First-principles data

MACE-MPA-0 (machine-learned potential) run on HfTaFe4 in F-43m, cubic finished: incompressibility = 181 GPa
MACE-MPA-0 (machine-learned potential) run on Ba4AsP in P4/mmm finished: incompressibility = 28 GPa
PET-MAD-S 1.6 (machine-learned potential) run on MgZn2Al2 in I4/mmm, tetragonal finished: incompressibility = 72 GPa
PET-OMAD-S (machine-learned potential) run on Rh2Zn in I4/mmm finished: incompressibility = 205 GPa
PET-OMat-S (machine-learned potential) run on MgCdZnS3 in Imm2, orthorhombic finished: incompressibility = 58 GPa
r2SCAN run on Ga2Al2PSb2As in Pmm2, orthorhombic finished: incompressibility = 66 GPa
PET-OMat-S (machine-learned potential) run on CoMnS3 in P21/m finished: incompressibility = 63 GPa
PET-OMat-S (machine-learned potential) run on MgY2Ag in P4/mmm finished: incompressibility = 49 GPa
PBEsol run on LaZrNbN3 in P21/m, monoclinic finished: incompressibility = 223 GPa
GFN1-xTB (tight binding) run on AlGa4NP4 in P1, triclinic finished: incompressibility = 72 GPa
PBEsol run on Ba4Sr2N3H3 in C2/m, monoclinic finished: incompressibility = 37 GPa
vdW-DF2 run on Cu2Sb2Se5 in C2/m, monoclinic finished: incompressibility = 24 GPa
PBEsol run on YScO3 in Pmn21, orthorhombic finished: incompressibility = 159 GPa
MACE-MPA-0 (machine-learned potential) run on PdCu2Ag6 in Immm, orthorhombic finished: incompressibility = 98 GPa
EAM (force field) run on FeCo3Pd2 in P3m1 finished: incompressibility = 167 GPa
PET-OMat-S (machine-learned potential) run on In2GaAs2Sb in Pm, monoclinic finished: incompressibility = 46 GPa